First-principles data

Calculations on ilmenite NaBiO3 with r²SCAN+rVV10 yield a formation energy from the elements of -1.32 eV/atom.

With DFT-PBEsol, we obtain for a (001) slab of Na4ZnCdS4 (I222, No. 23) (10.9 Å film) an IP of 4.87 eV.

Calculations on a (001) film of HfC (about 12 Å thick, with Nb for the outermost Hf) with DFT (r2SCAN) yield a work function of 3.56 eV.

With rVV10, we obtain for Ge2SnN4 (R3m) a calculated energy band gap of 0.32 eV.

With DFT (r2SCAN), we obtain for Th4Al7Zn (Cmm2, No. 35) (close pair) a shortest Zn–Zn distance of 2.828 Å.

Calculations on a N substitutional on O (N_O) (site 2 of 5) in GeSiO4 (C2, No. 5) (12.5% N) with DFT-PBE yield a total spin moment per cell of 1 μB.

Calculations on a (11-20) slab of Li2ClBr (P3m1, No. 156) (8.0 Å film) with DFT-PBEsol yield a film thickness t from the outermost nuclear positions of 6.459 Å.

Calculations on a neutral O vacancy in Ge2N2O (Cm) (30-atom cell) with DFT-PBEsol yield an average nearest-neighbor outward relaxation at the defect site of -0.264 Å and a maximum atomic displacement in the host lattice of 0.306 Å.

With DFT-PBEsol, we obtain for a (111) slab of antifluorite Li2S (Fm-3m, No. 225) (9.9 Å film) a conduction band minimum below the vacuum level of 1.08 eV.

With DFT-PBE, we obtain for a (100) slab of La2PtAlSi2 (Imm2, No. 44) (8.5 Å film) a calculated energy band gap of 0.00 eV.

Calculations on a (110) slab of ZrTiS2 (P4mm, No. 99) (4.9 Å film) with RPBE yield a work function of 3.19 eV.

Calculations on a (11-20) slab of rhombohedral Sb (R-3m, No. 166) (4.4 Å film) with DFT-PBE yield a γ_surf of 0.24 J m⁻².

Calculations on the (111) surface of bcc Fe (Im-3m) (10.5 Å film) with AM05 yield a γ_surf of 3.48 J m⁻². As measured, Fe (bcc, Im-3m) has a mean surface energy of 2.1 J/m².

With HSE06@PBE, we obtain for a (100) slab of MgZn2Te3 (Imm2, No. 44) (8.7 Å film) a calculated energy band gap of 2.87 eV.

With DFT-PBEsol, we obtain for a (100) slab of ferroelectric orthorhombic ZrO2 (10.5 Å film) an IP of 7.34 eV.

Calculations on a (11-20) slab of InGaS3 (R3c, No. 161) (12.7 Å film) with DFT-PBEsol yield a conduction band minimum below the vacuum level of 5.18 eV.

With MACE-MPA-0 (machine-learned potential), we obtain for a (110) slab of TiAl (Pmmm, No. 47) (9.5 Å film) a γ_surf of 1.27 J m⁻².

With DFT-PBE, we obtain for Mg6AlB3S12 (Pm, No. 6) a formation energy from the elements of -1.00 eV/atom.

Calculations on a neutral missing N atom (v_N) in GaN (36-atom cell) with DFT (LDA) yield a calculated largest gap near E_F of 2.241 eV and a calculated HOMO-LUMO gap of 0.000 eV. Experiment gives undoped GaN (hexagonal, P63mc) a band gap of 3.45 eV.

With DFT (LDA), we obtain for a 2D form of 1T-TaS2 (3 layers) a calculated energy band gap of 0.00 eV.

With DFT-PBEsol, we obtain for rock-salt MnO (remark: not the ground state) a magnetic moment of 2.37 μB per atom.

With LAK, we obtain for a neutral N vacancy (next to 1 Hf and 5 Zr) in HfZr3NbN5 (Cm) (30-atom cell, from the pure elements) (remark: doubtful: it includes the strain energy of another functional's geometry) a defect formation enthalpy ΔH_f of 3.66 eV.

With MACE-MPA-0 (machine-learned potential), we obtain for alpha-SnO (remark: doubtful: it includes the strain energy of another functional's geometry) a formation energy from the elements of -1.40 eV/atom. When it is measured, the formation enthalpy is -280.7 kJ/mol (298 K).

Calculations on WMoSeTe3 (P3m1, No. 156) with DFT (LDA) yield a calculated largest gap near E_F of 0.623 eV and a calculated HOMO-LUMO gap of 0.623 eV.